Calculations on an O atom (bonded to 1 In and 2 Ga; 3.27 Å from the defect) at an O vacancy (charge 0; the missing O was bonded to 2 Ga and 1 Zn; nearest metals Ga at 0.9 Å, Ga at 2.0 Å, Zn at 2.2 Å, Zn at 2.9 Å and Ga at 3.2 Å) in amorphous In-Ga-Zn-O (In:Ga:Zn = 2:3:1) with r2SCAN (remark: not checked against measurements; a learned potential made the glass; includes a lasting rearrangement of the glass; with the core hole its sign may differ) yield a ΔEB(O 1s, initial state) with respect to the pristine-film O average of 0.23 eV and a ΔEB(O 1s, initial state) with respect to the same site in the defect-free cell of 0.03 eV.
With r2SCAN, we obtain for an O atom (bonded to 3 Ga; 3.75 Å from the defect) at an O vacancy (charge +2; the missing O was bonded to 3 Ga; nearest metals Ga at 2.1 Å, Ga at 2.3 Å, Ga at 2.7 Å, Ga at 2.7 Å and Ga at 3.8 Å) in amorphous indium gallium oxide with an atomic In:Ga ratio of 1:5 (remark: such values missed their lab check; a learned potential made the glass) a C_Q(¹⁷O) of 3.92 MHz and an EFG asymmetry parameter η of 0.84.
With PBEsol on r²SCAN geometries, we obtain for vacancy-assisted Li migration in trigonal tungsten carbide (W2C) (P-31m) (on the W sublattice, in a pair with one W vacancy) (remark: not checked against measurements) a vacancy–solute binding energy, positive for attraction of 0.18 eV.
Calculations on an isolated Cu adatom on 2 ML of pseudomorphic Ni on Ru(0001) with transition-state theory on RPBE with PBEsol's prefactor (remark: not checked against measurements; the adatom is metastable, as it's lower once it enters or rearranges the surface; it's partly embedded in the top layer; the added element's arrangement is assumed; the prefactor is assumed, and may be tenfold off) yield a kex per path, adatom ↔ surface atom (T = 25 °C) of 3.1e+08 s⁻¹, a kex per path, adatom ↔ surface atom (T = 100 °C) of 2.2e+09 s⁻¹, a kex per path, adatom ↔ surface atom (T = 250 °C) of 2e+10 s⁻¹ and a kex per path, adatom ↔ surface atom (T = 400 °C) of 6.7e+10 s⁻¹.
Calculations on the deprotonation of [Ag(C2HO4)(H2O)2] to [Ag(C2O4)(H2O)2]⁻ and H⁺ in aqueous solution (ligand, in any protonation state: oxalate) with PBE0-D3(BJ)/SMD//B3LYP-D4 with 12 explicit outer waters (remark: the same calculation in ωB97M-V/SMD missed its lab check; the method's mean absolute error on like measurements is 2.2 log units) yield a dissociation constant (pKa, 25 °C) of 1.5.
Calculations on the band of the scissor of CH2 bonded to two C (mixed with the bend of CH bonded to two C and Ir; C-C stretch of CH bonded to two C and Ir; 3 modes per cell) at the reacting site after the step O-H* + Ir(MeCp)(chd) → O-Ir(chd)* + MeCpH (chd = 1,3-cyclohexadiene) on (101)-oriented alpha-cristobalite SiO2 with 4.9 Q3 Si-OH surface sites per nm² (supercell cross-section 1.6 nm²) with PBEsol (remark: not checked against measurements; the product may have lower forms) yield an IR intensity per cell from the dynamic dipole normal to the surface of 1.2 km/mol.
With r²SCAN+rVV10 on rev-vdW-DF2 geometries, we obtain for an ordered monolayer of the sulfonic acid C6H6O3S (R-SO3H → RSO3* + ½ H2, R = phenyl) on clean gold (111) surface (coverage 4.58 molecules nm⁻², 2 per surface cell) (remark: this kind of calculation missed its lab check; such changes were mostly too negative; without the herringbone reconstruction) a work function change upon coating of -1.52 eV.
Calculations on TiI4 + Ga(CH3)3 → Ti(CH3)I3 + Ga(CH3)2I (gas-phase ligand exchange) with transition-state theory with Eckart tunneling on ωB97M-V//ωB97X-D3(BJ) (remark: not checked against measurements) yield a log10(k∞/cm³ molecule⁻¹ s⁻¹) at 100 °C of -17.3, a log10(k∞/cm³ molecule⁻¹ s⁻¹) at 200 °C of -16.8, a log10(k∞/cm³ molecule⁻¹ s⁻¹) at 300 °C of -16.4 and a log10(k∞/cm³ molecule⁻¹ s⁻¹) at 400 °C of -16.1.
With r2SCAN, we obtain for Pd migration by the vacancy mechanism in HfC (Fm-3m) (on Hf's site, paired with a vacancy of Hf) a Bader charge of Pd in the lowest-energy configuration of -0.10 e, a magnetic moment of the palladium atom in the minimum-energy configuration of 0 μ_B, a ground-state relaxation volume of -5.8 Å^3 and a minimum Pd-C distance in the ground state of 2.25 angstrom.
Calculations on the reaction Sn (second layer) + Ge (top layer) → Sn (top layer) + Ge (second layer) (direct exchange between the top two layers; the two bonded atoms swap places directly, with no adatom or vacancy to help) on Cl-covered Ge(001)-2×1 (2.56 nm² cell) with RPBE//r²SCAN+rVV10 (remark: not checked against measurements; a structure isn't fully relaxed) yield an Ea, largest rise from a local minimum to a saddle point of 1.65 eV and a reverse barrier (largest rise from a minimum to a saddle) of 1.89 eV.
Calculations on the reaction CH3* → CH2* + H* on Al/Cu-terminated η2-CuAl(001) (axes b < c < a) with harmonic transition-state theory on r²SCAN+rVV10//rev-vdW-DF2 (remark: the same calculation in rev-vdW-DF2 missed its lab check on barriers) yield a 200 °C forward rate constant, log10(k/s⁻¹) of -6.4, a 300 °C forward rate constant, log10(k/s⁻¹) of -3.1, a 400 °C forward rate constant, log10(k/s⁻¹) of -0.9 and a base-10 logarithm of the per-site reverse rate constant in s⁻¹ at 300 °C and unit coverages of 2.5.
Calculations on an O atom (bonded to 1 In, 1 Ga and 1 Zn; 2.76 Å from the defect) at an O vacancy holding one H (charge -1; as H on metal; the missing O was bonded to 1 In, 1 Ga and 1 Zn; nearest metals Zn at 1.5 Å, Ga at 1.8 Å, In at 2.0 Å, Ga at 2.7 Å and Zn at 3.5 Å) in amorphous In-Ga-Zn oxide (In:Ga:Zn = 2:1:1) with r2SCAN (remark: not checked against measurements; a learned potential made the glass; the structure isn't a minimum in HSE06; it may ionize in a larger cell; metals trap two of the electrons, and in HSE06 such forms are almost never as stable as charge +1; without the cell's charged background, about 0.2 eV higher per unit of positive charge; with the core hole its sign may differ) yield a ΔEB(O 1s, initial state) with respect to the pristine-film O average of -0.25 eV and a ΔEB(O 1s, initial state) with respect to the same site in the defect-free cell of 0.28 eV.
With ωB97M-V/SMD//B3LYP-D4, we obtain for H3PO4-mediated Si–O bond scission in the SiO2 model cluster Si(OH)3-OSi(OH)3 in water (etchant at 1 mol/L, no additional explicit waters, associative path) (remark: this method missed its lab check) a gas-phase electronic energy term in the Gibbs free energy barrier ΔG‡ at 25 °C of 72.0 kJ mol⁻¹, a continuum solvation contribution to ΔG‡ at 25 °C of 15.0 kJ mol⁻¹, a ΔZPE term of the free-energy barrier ΔG‡ at 25 °C of -8.9 kJ mol⁻¹, a thermal enthalpy term ΔH‡_therm of the Gibbs energy of activation at 25 °C of -1.0 kJ mol⁻¹ and a ΔG‡ − ΔH‡ at 25 °C (entropic term, −TΔS‡) of 2.6 kJ mol⁻¹.
With r²SCAN+rVV10, we obtain for perovskite-phase SrZrO3 with 1 gallium substituted for zirconium and 1 hydrogen interstitial for every 8 formula units (most stable of the configurations tested, unstressed, P1 space group) (remark: not checked against measurements) an effective co-ordination number of zirconium of 6, a maximum displacement d_max of Zr from its ideal site of 0.12 angstrom, an average bond length dav of Ga of 2.012 angstrom, a minimum bond length around Ga of 1.912 angstrom, an effective co-ordination number of gallium of 5.7 and a maximum displacement d_max of Ga from its ideal site of 0.18 angstrom.
With optB88-vdW//rev-vdW-DF2, we obtain for Cu(Me-amd) adsorbed on Al-terminated θ-CuAl2(001) precovered with 6.8 CH3 per nm² (1.46 nm² cell, Me-amd: N,N'-dimethylacetamidinate) (remark: the same calculation in rev-vdW-DF2 missed its lab check on clean surfaces; the surface itself rearranges; the layer rearranges into a higher form than its reference, and a lower one may exist) a ΔE_ads (negative for stable adsorption) of -3.53 eV.
Calculations on atomic O on tetragonal-phase WSi2(112), Si termination, precovered by 12.9 O per nm² (cell cross-section 1.24 nm^2) with optB88-vdW//rev-vdW-DF2 (remark: the same calculation in rev-vdW-DF2 missed its lab check on clean surfaces; the surface itself rearranges; the layer rearranges into a higher form than its reference, and a lower one may exist; may include a further rebuilding of the surface) yield a ΔE_form (ref. H2O(g) and H2(g)) of -1.20 eV and an E_ads − E_ads(clean surface), positive if weaker of -0.13 eV.
With r2SCAN, we obtain for Ga-site Ta in zinc-blende GaSb (F-43m) (neutral defect with 2 unpaired electrons) a Ta-Sb bond length (4 nearest Sb atoms) of 2.72 angstrom and a longitudinal force constant ΦL(Ta–Sb) for the 4 Sb atoms nearest to Ta of 7.9 eV/Å².
Calculations on an O atom (bonded to 2 In and 1 Ga at 1.87 to 2.12 Å) in amorphous indium gallium oxide with an atomic In:Ga ratio of 1:1 (sample 8, generated by quenching, no defect introduced) with LAK on r²SCAN geometries (remark: such values missed their lab check; a learned potential made the glass) yield a C_Q(¹⁷O) of 5.93 MHz.
With r²SCAN+rVV10, we obtain for a Hf atom (in C9H24HfN3; bonded to 3 N, and to O of the surface) of the adsorbed product of the step O-H* + Hf(NEtMe)4 → O-Hf(NEtMe)3* + HNEtMe on α-Al2O3(0001) after hydroxylation, with 5.1 OH/nm² in terminal and 5.1 OH/nm² in bridging positions (0.73 nm⁻² coverage) (remark: the product may have lower forms) a minimum Hf–N bond length of 2.02 angstrom, a longest Hf–N bond length of 2.05 angstrom, a Hf–O bond length to the surface of 1.95 angstrom and a vertical offset Δz from the highest non-H atom of the pre-adsorption surface of 1.9 angstrom.
Calculations on the hydrolysis of the Si–C bond in SiF3-CH2Si(OH)3 (a cluster model of SiC or SiCO) by water in aqueous solution (extra explicit H2O: 3, medium: pure water, path: associative, not the lowest found) with r²SCAN-D4/SMD//B3LYP-D4 (remark: this method missed its lab check) yield a ΔG‡ at 25 °C (maximum rise in G from the reactants or any prior minimum) of 133.9 kJ mol⁻¹.
Calculations on the etch reaction ZrO2(s) + 4 CF3COOH(g) → Zr(CF3COO)4(g) + 2 H2O(g) of ZrO2 bulk phase (P21/c) with rev-vdW-DF2//r²SCAN+rVV10 (remark: only r2SCAN+rVV10 has a lab check's verdict) yield a ΔE_rxn per atom removed (overall reaction) of 0.64 eV.
With optB86b-vdW, we obtain for a bilayer of H-WSTe (S-W-Te from the bottom) sliding from AbA BaB to AbA CbC stacking (stacking written from the bottom layer up, anion sites capitalized) (remark: not checked against measurements; rough, as the gap is nearly or fully closed) a change in the electrostatic potential discontinuity, top-side minus bottom-side vacuum of -65.5 mV and a 2D ferroelectric polarization (half the magnitude of the out-of-plane dipole change per area on switching) of 0.290 pC/m.
Calculations on a random distribution of Nb on the Ir sublattice of cubic Ir (Fm-3m) (c = 12.0/100 per lattice site) with PBEsol yield a typical nearest-neighbour Nb–Nb separation of 2.91 angstrom, a typical separation of Nb from its nearest Ir neighbour of 2.66 angstrom and a typical nearest-neighbour Ir–Ir separation of 2.69 angstrom.
With PBEsol at r²SCAN's lattice, we obtain for the H–vacancy complex (H_i–V_As) in zinc-blende AlAs (charge +2, C3v symmetry, local vibrational mode: the highest of 3, mainly a stretch of Al-H) a harmonic wavenumber for a supercell of 64 lattice sites with single-k-point sampling of 1412 cm⁻¹.
With r2SCAN, we obtain for an In atom (bonded to 6 O; 2.86 Å from the defect) at an O vacancy with one H 2.0 Å away (charge -1; as H on metal; the missing O was bonded to 3 In and 1 Zn; the metals nearest to the vacant site are Zn at 1.5 Å, In at 2.0 Å, In at 2.3 Å, In at 2.8 Å and In at 3.0 Å) in amorphous In-Zn oxide (In:Zn = 1:1) (remark: not checked against measurements; a learned potential made the glass; it may ionize in a larger cell; metals trap two of the electrons, and in HSE06 such forms are almost never as stable as charge +1; without the cell's charged background, about 0.2 eV higher per unit of positive charge; with the core hole its sign may differ) a ΔEB(In 1s, initial state) with respect to the pristine-film In average of -0.24 eV and a ΔEB(In 1s, initial state) with respect to the same site in the defect-free cell of 0.01 eV.
With PBEsol ΔSCF on r²SCAN geometries, we obtain for B-site Cu in zinc-blende BAs (charge -2, atom: As with 3 B at 2.05 Å and 1 Cu at 2.21 Å, 2.2 Å from the defect) (remark: such values missed their lab check; one k-point can split like atoms by about 0.3 eV) a binding-energy shift of the As 3d photoemission peak from its position in the defect-free material of -1.75 eV.
Calculations on SiMe3(NMe2) adsorbed on Ge(110), with one H on each top Ge atom (undissociated, 0.74 molecules/nm²) with HSE06-D3//r²SCAN+rVV10 (remark: not checked against measurements) yield a binding energy to the surface (negative if bound) of -0.54 eV.
With r²SCAN with a full core hole, we obtain for an O atom (of a hydroxyl; neighbours Ga at 1.85 Å (which has 4 O), In at 2.35 Å (6 O), In at 2.49 Å (6 O); H at 1.013 Å; 1.01 Å from the defect) at interstitial H (charge +1; as a hydroxyl; nearest metals Ga at 2.4 Å, In at 2.8 Å, Ga at 2.8 Å, In at 3.0 Å and Ga at 3.1 Å) in amorphous In-Ga oxide (In:Ga = 1:2) (1 eV broadening, energy scale calibrated to ZnO's measured peak) (remark: such values missed their lab check; a learned potential made the glass) an O K-edge XANES peak energy (peak 5 of 5) of 546.4 eV.
Calculations on Si on Hf's site next to Y on Hf's site in HfO2 (Pca21) (charge 0, spin 1/2, about C1 symmetry, nucleus: O with 2 Hf at 1.99 to 2.05 Å and 1 O at 2.19 Å, with the most spin) with HSE06 (remark: a lower, rearranged state exists; the electron may be partly the host's own) yield a Fermi contact hyperfine coupling a_iso of ¹⁷O of -45.7 MHz, an anisotropic part b of the ¹⁷O hyperfine interaction (A∥ = a_iso + 2b) of -97.1 MHz, a quadrupolar coupling constant χ of oxygen-17 of -10.3 MHz, an EFG asymmetry parameter η of 0.33, a net unpaired spin inside the atomic Voronoi polyhedron of 0.607 electrons and a net s-electron spin within the atom's projector augmented-wave sphere of 0.010 electrons.
With RPBE//rev-vdW-DF2, we obtain for the reaction HCOOH* → CHOH* + O* on Rh(111) precovered with 2.5 Me-amd per nm² (1.57 nm² cell, Me-amd: N,N'-dimethylacetamidinate) (remark: the barrier may be too high, as the path starts above the reactants' lowest state) an activation energy from the adsorbed reactant of 1.62 eV and an Ea,rev (from separately adsorbed products) of 0.95 eV.
Calculations on the Mg–B complex (Mg_Si–B_C) in 4H-SiC (Si_h–C_k site pair, total magnetization 1 μ_B (q = 0) and 0 μ_B (q = -1)) with HISS + one-dimensional multiphonon theory with HSE06 coupling (remark: one charge is never the lowest (negative U); from an extrapolated curve; near or past the s-wave limit, so it only shows fast capture; such values missed their lab check badly, and real capture can be far faster) yield a direct multiphonon hole capture cross-section at room temperature, charge state -1 of 9.9e-14 cm².
With r2SCAN, we obtain for orthorhombic zirconium oxide (ZrO2) (Pca21) (polar orthorhombic, axes b < c < a, shear on the (001) plane along [100], other stress components relaxed) a d(Zr–O) of the most stretched bond at shear strain γ = 7% of 2.467 angstrom.